First-principles data

r²SCAN on r²SCAN+rVV10 geometries gives an O atom (in CH3O3S; bonded to S; accepting an H bond from O) of the adsorbed product of the step OH* + MeSO3H → O3SMe* + H2O on hydroxylated (-111) surface of monoclinic HfO2 with 2.3 terminal and 2.3 bridging OH groups per nm² (coverage 0.76 × 10¹⁴ cm⁻²) (remark: the product may have lower forms) a Bader effective charge of oxygen in the ground state of -1.35 e, a Bader atomic charge q(O) in the core-hole final state, hole charge counted of -0.75 e and an adsorbate's uptake of Bader electrons in response to core ionisation (overstates the charge transfer) of 0.14.
HSE06 on r²SCAN geometries gives an O atom (bonded to 2 Ga and 1 Zn at 1.83 to 1.94 Å) in amorphous multicomponent oxide with In, Ga and Zn cations in a mole ratio of 1:3:2 (no defects, quench #1) (remark: such values missed their lab check; a learned potential made the glass) a C_Q(¹⁷O) of 5.56 MHz.